Calculated properties

## hexagonal C (P63/mmc), graphite-like structure, [2-1-10] tensile loading, zero lateral and shear stresses
r2SCAN+rVV10 results
gap between the layers (at 12.5% tensile strain): 3.365 Å
gap between the layers (at 15% tensile strain): 3.330 Å
gap between the layers (at 17.5% tensile strain): 3.320 Å
gap between the layers (at 18.8% tensile strain): 3.310 Å
gap between the layers (at 19.4% tensile strain): 3.301 Å
gap between the layers (at 20% tensile strain): 3.312 Å